DFT results

interstitial O₂ molecule in Ga₂O₃ (amorphous), mean over sites beside voids by HISS + transition-state theory with r2SCAN prefactors (remark: a learned potential made the glass; not checked against measurements; only 4 of 8 sites gave a value; it may sooner change its charge at most sites; a lower hop is often missed; one hop doesn't show how mobile it is) → decimal logarithm of the lowest-barrier O₂ hopping rate per second at 100 °C, charge 0 -27.9, decimal logarithm of the lowest-barrier O₂ hopping rate per second at 250 °C, charge 0 -16.4, decimal logarithm of the lowest-barrier O₂ hopping rate per second at 400 °C, charge 0 -10.1